Computed values

D019 MoCo$_3$, -3% uniaxial strain parallel to [1$\bar{1}$00] by LDA => net magnetization 0.06 μB per atom
rhombohedral Sr$_4$N$_2$FCl in R$\bar{3}$m, #166 by r2SCAN => effective mass of electrons 0.39 m0
orthorhombic carbon dioxide in Pnma, #62, at 3 GPa by LDA (remark: doubtful: the pseudopotential, basis or grid may have caused an error) => calculated band-gap energy 6.87 eV
CdPbCu4O6 in No. 25 by r2SCAN+D3(BJ) (remark: doubtful: it includes the strain energy of another functional's geometry) => enthalpy of formation -0.85 eV per atom
L12 ZrAl3 in Pm-3m by LDA => DOS within ~0.2 eV of E$_F$ 0.462 states/eV per atom
CH4 in I-43m, at 1 GPa by r2SCAN => effective mass of electrons 0.62 m0
L11 PtCu, uniaxial ε_[11$\bar{2}$0] = -1.5%, ε$_⊥$ = 0 by r2SCAN+rVV10 => DOS within ~0.2 eV of E$_F$ 0.383 states/eV per atom, average electron speed at the Fermi level 8.182 10⁵ m/s
tetragonal Y$_2$Zn$_2$In in P4/mbm, #127 by PBEsol (remark: doubtful) => DOS within ~0.2 eV of E$_F$ 0.892 states/eV per atom